According to HSE06 hybrid DFT, Co_i in diamond cubic elemental silicon [No. 227] (charge 0, spin 1/2, about D3d symmetry, nucleus: Si with 1 Co at 2.33 Å and 4 Si at 2.33 to 2.43 Å, 2.33 Å from the atom with the most spin, mean of 6 alike) (remark: not HSE06's ground state; the isotropic part lacks core polarization) has a ²⁹Si isotropic hf coupling (A_xx + A_yy + A_zz)/3 of 13.3 MHz and a ²⁹Si anisotropic hyperfine parameter b (with A∥ = a + 2b) of -0.52 MHz. At the PBEsol on HSE06 geometries level, Ta_i in 4H-carborundum (4H polytype, charge +2, spin 1/2, about Cs symmetry, nucleus: Si with 4 C at 1.84 to 2.01 Å and 1 Ta at 2.51 Å, 2.51 Å from the atom with the most spin, mean of 2 alike) (remark: the isotropic part lacks core polarization) shows a ²⁹Si isotropic hf coupling (A_xx + A_yy + A_zz)/3 of 6.39 MHz and a ²⁹Si anisotropic hyperfine parameter b (with A∥ = a + 2b) of -1.41 MHz.